the aqueous equilibrium [NbF5(OH)]⁻ ⇌ [NbOF5]²⁻ + H⁺ was studied in PBE0-D3(BJ)/SMD//B3LYP-D4 with no outer waters and a literature proton hydration energy (remark: the same calculation in ωB97M-V/SMD missed its lab check; the method's mean absolute error on like measurements is 4.1 log units), where its pK_a at 25 °C equals 5.6.